[r²SCAN] MoZn2Al (P4/mmm): free-carrier plasma energy without interband screening = 4.64 eV, smallest principal Drude plasma energy ħω_p = 4.28 eV, lowest plasmon frequency = 16.79 eV, solar absorptance of an opaque sample = 50 %, T_vis of a 10 nm film = 36 %, hyperbolic spectral bandwidth Δ(ħω) = 0.00 eV
[r²SCAN] In6MgSr (No. 123): ratio of absorption cross-section to particle volume for a small sphere suspended in water at wavelengths of 400 to 700 nm = 13 μm²/μm³, ratio of absorption cross-section to particle volume for a small sphere suspended in water at wavelengths of 700 to 1350 nm = 3.5 μm²/μm³